Calculated properties

Formula  System  Functional  Remark  Base-10 logarithm of the per-site net rate in s⁻¹ at 150 °C, assuming no competing reactions  Base-10 logarithm of the per-site net rate in s⁻¹ at 250 °C, assuming no competing reactions  Base-10 logarithm of the per-site net rate in s⁻¹ at 350 °C, assuming no competing reactions  Base-10 logarithm of the per-site net rate in s⁻¹ at 450 °C, assuming no competing reactions
a-SiO2 (4.1 OH/nm²)  reaction tBuCOOH → O2CtBu* + H* (by O-H scission, opening one of the surface's Si-O bonds; tBuCOOH = pivalic acid), at a gas pressure of 10 Pa, in a 1.45 nm² simulation cell  transition-state theory on r2SCAN+rVV10  this method missed its lab check on sticking probabilities; one patch of a glass that a learned potential made; the product can fall back, so it assumes a further step that takes 1 s; the slab has a lower form; with estimated vibrations  -6.1  -7.5  -8.7  -9.6